DFT results

* amorphous HfAl2O5, reaction Hf-O + HBr → Hf-Br + H-O of one molecule with one Hf-O bond, at one 2.11 Å bond picked for a low transition state, with the attacked Hf bonded to 7 O, and the leaving O to 3 Hf and 1 Al at angles of 93°, 105° and 150° to the bond, in the product: r2SCAN+rVV10 (remark: a learned potential made the glass; other bonds change too; the molecule falls apart with no barrier; the attacked bond doesn't fully break) net atomic charge on the attacked Hf (Bader) 2.60 e, atoms-in-molecules (AIM) net charge of the leaving oxygen -1.34 e, Bader charge on the Br atom of the molecule -0.61 e, Bader charge on the transferred H atom 0.60 e